Computed values

Ag₈In(001) surface in #139 (d_slab = 6.2 Å) was studied in r2SCAN+SOC (remark: doubtful), where its electronic DOS in a window of about ±0.2 eV centered on the Fermi energy equals 0.289 states/eV per atom.